Computed values

r²SCAN molecular dynamics gives the recoil ejection of SiH from the surface of clean Si(100)-p(2×2) buckled-dimer surface after addition of 5.1 H atoms per nm² (T = 0 K, supercell area 1.18 nm², one trajectory following a 9.696 eV outward normal recoil of the whole SiH species, with its Si atom 1.39 Å deeper than the topmost atom and 3 Si–Si bonds to the surface) an out-of-plane translational kinetic energy of the SiH group at time 75.12 fs of 1.23 eV, an out-of-plane translational kinetic energy of the SiH group at time 93.74 fs of 0.99 eV and an out-of-plane translational kinetic energy of the SiH group at time 115.68 fs of 0.66 eV.

r²SCAN molecular dynamics gives the recoil ejection of SiH from the surface of Si0.5Ge0.5(100)-(2×1):H surface with one H bonded to each dimer atom (kick 25° from the outward normal at a random open azimuth to the group SiH as a whole, which has 3 Si-Ge bonds to the surface and whose Si lies 1.47 Å below the highest atom, 1.22 nm² cell at 0 K, one trajectory after a recoil of 8.095 eV) an out-of-plane translational kinetic energy of the SiH group at time 8.74 fs of 5.58 eV, an out-of-plane translational kinetic energy of the SiH group at time 16.92 fs of 3.78 eV, an out-of-plane translational kinetic energy of the SiH group at time 29.1 fs of 1.89 eV, an out-of-plane translational kinetic energy of the SiH group at time 45.59 fs of 1.02 eV, an out-of-plane translational kinetic energy of the SiH group at time 68.07 fs of 0.46 eV and an out-of-plane translational kinetic energy of the SiH group at time 100.56 fs of 0.32 eV.